Computed values

We ran r²SCAN+rVV10//rev-vdW-DF2 on Ni(iPr-amd)2 adsorbed on Ni/Si-terminated NiSi(111) (iPr-amd: N,N'-diisopropylacetamidinate) (remark: the same calculation in rev-vdW-DF2 missed its lab check) and found that its chemisorption or physisorption energy (negative if bound) is -3.88 eV and its formation energy referenced to solid Ni and gas-phase CH4, NH3 and H2 is 12.96 eV.